Simulation summary

r2SCAN + transition-state theory run on oxygen vacancy (V_O) in low-density amorphous InGaZnO4 (ρ = 4.75 g/cm³), realization no. 6 of the 168-atom cell (remark: a learned potential made the glass; not checked against measurements) finished: log10 of the defect's diffusivity in cm²/s (charge +2, at 100 °C) = -23.7, log10 of the defect's diffusivity in cm²/s (charge +2, at 200 °C) = -19.0, log10 of the defect's diffusivity in cm²/s (charge +2, at 300 °C) = -15.8, log10 of the defect's diffusivity in cm²/s (charge +2, at 400 °C) = -13.5
PW6B95-D3(BJ)//ωB97X-D3(BJ) run on reactant complex of the gas-phase ligand exchange NbH3Cp2 + Al(CH3)3 → NbH2(CH3)Cp2 + AlH(CH3)2, multiplicity: singlet (remark: not checked against measurements) finished: enthalpy at 298 K relative to the separated reactants = -74.8 kJ/mol